cubic potassium hexahydridoplatinate (Fm-3m)
functional: GW (G₀W₀@PBE)
calculated minimum direct band gap: 6.571 eV

Pb3Ti2SnO9 (Pm), +2.25% biaxial strain in the (001) plane, other dimensions held
functional: r²SCAN0
calculated minimum direct band gap: 4.513 eV